| crystal | method | remark | result |
|---|---|---|---|
| dissociation of adsorbed CHCCHCHCCH into adsorbed CHCCHCHCC and H on Ru(10-11) | harmonic transition-state theory on rev-vdW-DF2 | this method missed its lab check on barriers | base-10 logarithm of the forward reaction rate constant in s⁻¹ at 200 °C 7.8; base-10 logarithm of the forward reaction rate constant in s⁻¹ at 300 °C 8.7; base-10 logarithm of the forward reaction rate constant in s⁻¹ at 400 °C 9.3; common logarithm of the rate constant of the back reaction in s⁻¹ per site, at 300 °C and unit coverages 5.5; log10 of the fraction of gas-phase collisions with the surface that lead to reaction at 300 °C 0.0 |
| dissociation of adsorbed CHCHCHCC into adsorbed CCHCHCC and H on Mo(111) | harmonic transition-state theory on rev-vdW-DF2 | this method missed its lab check on barriers | base-10 logarithm of the forward reaction rate constant in s⁻¹ at 200 °C 7.7; base-10 logarithm of the forward reaction rate constant in s⁻¹ at 300 °C 8.7; base-10 logarithm of the forward reaction rate constant in s⁻¹ at 400 °C 9.4; common logarithm of the rate constant of the back reaction in s⁻¹ per site, at 300 °C and unit coverages 7.2 |